First-principles data

Task: estimate the r2SCAN+rVV10 result for Pa2Sn2Se7 [#44].
Answer: average volume per atom 25.1 Å³/atom

Q: What does r2SCAN+rVV10 give for Ba3Ta2O7 [#65]?
A: The heat of formation is -3.11 eV per atom.

Task: estimate the r2SCAN meta-GGA result for AgAu8Ge2 [#12].
Answer: interband ε_2 at 0.5 eV 117, interband ε_2 at 0.75 eV 77, interband ε_2 at 1 eV 56, interband ε_2 at 1.25 eV 37, interband ε_2 at 1.5 eV 29 and interband ε_2 at 2 eV 15

Q: What does r2SCAN+rVV10 give for CsRbSn2Cl6 [C2/c]?
A: The occupation n_5p per Cs atom is 6.0, the normalized first moment of the occupied Cs 5p projected density of states about the VBM is -7.20 eV, the occupation n_4p per Rb atom is 6.0, the normalized first moment of the occupied Rb 4p projected density of states about the VBM is -9.75 eV, the occupation n_5s per Sn atom is 1.8 and the normalized first moment of the occupied Sn 5s projected density of states about the VBM is -4.61 eV.